| crystal | symmetry | system | method | remark | result | measured |
|---|---|---|---|---|---|---|
| ordered GaAs0.5P0.5 | P-4m2 | 2/2 SL | r2SCAN meta-GGA | - | Tr(κL)/3 at 300 K 37.34 W/mK; κL perpendicular to c at 300 K 40.21 W/mK; lattice thermal conductivity parallel to c (300 K) 31.60 W/mK; orientation-averaged phonon thermal conductivity at 300 K for isotopically pure material 38.40 W/mK | GaAs0.5P0.5 (alloy, F-43m): thermal conductivity = 0.14 W/(cm K) (polycrystal, 273 K, Te-, Se- or Si-doped, n = 2-4e18 cm-3) |
| Hf2FePd9 | P-3m1 | - | HSE06 hybrid DFT | not the ground state | volume 15 Å³/atom | - |
| CoZn3Te4 | P-42m | - | HSE06 hybrid DFT | - | magnetization M 0.0 μB per atom | - |
| K2BiO3F | I4mm | in the K2NbO3F lattice | HSE06 hybrid DFT | - | computed Eg 1.6 eV | - |
| Sc3RhIn3Si2 | P-62m | - | GGA-PBEsol | - | C44 78.27 GPa; Poisson's ratio (Hill) 0.261; speed of sound (longitudinal, polycrystalline) 5.431 km s⁻¹; polycrystalline transverse sound velocity 3.088 km s⁻¹; Debye temperature from elastic constants 383.7 K | - |
| CaZrPd2 | P4/mmm | - | optB88-vdW | - | enthalpy of formation -0.7 eV per atom | - |
| Al3BP3Sb | Amm2 | - | TASK | - | harmonic average of the effective mass of holes over crystal directions 0.268 mₑ | - |
| LaCu4Pd | F-43m | - | GGA-PBEsol | - | lowest optical phonon frequency at Γ (imaginary shown as negative) 89.64 cm-1; λep 0.402; conduction-electron mean free path at 300 K 5.432 nm | - |